DFT results

Calculations on hexagonal CoSn8 (P-62m, No. 189) with r²SCAN+rVV10 yield a volume of 25 Å³ per atom.